First-principles data

Within HISS, MnGa [Cmcm, #63] (+3.6% shear strain between [100] and [010]) is found to have a computed band gap of 0.00 eV.

Within r2SCAN meta-GGA, Ga4NP2As [R3m] is found to have a lowest optical phonon at the zone centre (negative if imaginary) of 60.22 cm⁻¹.

RbIn₂ [Imma, #74] was studied in r2SCAN meta-GGA, where its density equals 5.137 g/cm³, its mean distance to the nearest neighbour equals 3.254 Å, its lattice constant a equals 5.206 Å, its lattice constant b equals 9.095 Å and its mean distance from the Rb site to its 14 nearest neighbours equals 3.855 Å.

Within r2SCAN meta-GGA, Ta₃RuN₄ [P3̄m1, #164] is found to have a density of states within about 0.2 eV of the Fermi level of 0.551 states/eV per atom.

Within GGA-PBEsol, NaCuGa₂O₄ [P6̄m2, #187] (remark: without LO-TO splitting) is found to have a top optical phonon of 719 cm⁻¹.

TiMo₇ [P4/mmm, #123] was studied in r²SCAN+rVV10, where its volume equals 15.5 Å³ per atom.

RuNiMgGa [F-43m] (on the lattice of RuNiZnGa) was studied in r2SCAN meta-GGA, where its lowest optical phonon at the zone centre (negative if imaginary) equals 212.7 cm⁻¹.

Rb2ZrCl2I4 [C2/m] (+0.5% biaxial strain in the (001) plane) was studied in PET-OMAD-S (machine-learned potential), where its energy relative to the unstrained cell equals 0.158 meV/atom and its mean in-plane stress, positive in tension equals 0.132 GPa.

Ag2HgSnS2TeSe [Cm] was studied in r²SCAN+D3(BJ), where its volume equals 27.1 Å³ per atom.

Within r²SCAN+SOC, Li₂MgCdBiSb [Pmm2, #25] is found to have a computed smallest direct gap of 0.393 eV.

NbRuIrCo [Pmmm, #47] (at 1.5 GPa) was studied in HISS, where its density of states within about 0.2 eV of the Fermi level equals 0.406 states/eV per atom and its mean Fermi velocity equals 6.603 10⁵ m/s.

Within r2SCAN meta-GGA, InGa3PSb3 [P3m1] (-1% uniaxial strain along [0001]) is found to have an energy relative to the unstrained cell of 1.052 meV/atom and a uniaxial stress, positive in tension of -1.192 GPa.

Within r²SCAN+rVV10, NiWP₂ [P6₃/mmc, #194] is found to have a density of states within about 0.2 eV of the Fermi level of 0.234 states/eV per atom.

Within HSE06 hybrid DFT, Hf₂VPd₂ [I4/mmm, #139] is found to have a computed band gap of 0.00 eV.

Sn2GeSi7 [Imm2] was studied in rev-vdW-DF2, where its energy of formation equals 0.12 eV per atom.

Within MS2, MgYPdAu [F-43m] is found to have a density of states within about 0.2 eV of the Fermi level of 0.562 states/eV per atom and a mean Fermi velocity of 6.939 10⁵ m/s.

V₂B₃ [Cmcm, #63] was studied in GGA-PBEsol (remark: without LO-TO splitting), where its top optical phonon equals 943 cm⁻¹.

α-O [C2/m] (at 4.5 GPa) was studied in rVV10, where its volume equals 12.6 Å³ per atom.

Within WC, K₆PbGeSe₆ [Cm, #8] is found to have an energy of formation of -1.00 eV per atom.

BeCdHgSe₃ [Cm, #8] was studied in r2SCAN meta-GGA, where its lowest optical phonon at the zone centre (negative if imaginary) equals 29.54 cm⁻¹, its mean lattice thermal conductivity at 300 K equals 1.758 W/(m K) and its mean lattice thermal conductivity at 300 K with a single isotope of each element equals 1.772 W/(m K).

Cu₂ZnSiO₄ [C2/m, #12] was studied in GGA-PBEsol (remark: without LO-TO splitting), where its top optical phonon equals 763 cm⁻¹.

Within GGA-PBEsol, VNi [Pm3̄m, #221] is found to have a net moment of 0.58 μB per atom.

ordered Ga₀.₂₅Al₀.₇₅P₀.₇₅As₀.₂₅ [Pmm2, #25] was studied in PET-OMat-S (machine-learned potential), where its mean lattice thermal conductivity at 300 K equals 38.30 W/(m K) and its mean lattice thermal conductivity at 300 K with a single isotope of each element equals 38.84 W/(m K).

Cs₃TaTe₂Po₂ [Fmm2, #42] was studied in r²SCAN+rVV10, where its energy of formation equals -0.87 eV per atom.

TiNbNi [Fmmm] was studied in optPBE-vdW, where its density of states within about 0.2 eV of the Fermi level equals 1.045 states/eV per atom.

Within DFT-LDA, dititanium nitride (Ti₂N) [P3̄m1, #164] (+3.6% shear strain between [11-20] and [1-100]) (remark: without LO-TO splitting) is found to have a top optical phonon of 642 cm⁻¹.

Within HSE06 hybrid DFT, ordered Mg₀.₇₅Hg₀.₂₅O [P3m1, #156] is found to have a computed smallest direct gap of 1.339 eV.

Within r2SCAN meta-GGA, HfTiSi [Ima2] is found to have an energy of formation of -0.73 eV per atom.

Within PBEsol+DMFT, Sc₄TiVPt₆ [C2/m, #12] is found to have a largest lasting moment of a d shell in the paramagnet of 2.951 μB and a largest instantaneous moment of a d shell of 3.208 μB.

LiLa2RuO6 [C2/m] was studied in PBEsol+SOC (remark: not the ground state), where its net moment equals 0.30 μB per atom.

Ti₂MnB₆ [R3̄m, #166] was studied in DFT-LDA, where its density of states within about 0.2 eV of the Fermi level equals 0.481 states/eV per atom, its spin polarisation near the Fermi level equals 40.66 % and its largest spin moment on one atom equals 1.946 μB.

Within rev-vdW-DF2, LaMoN3 [Ama2] is found to have a computed band gap of 0.90 eV.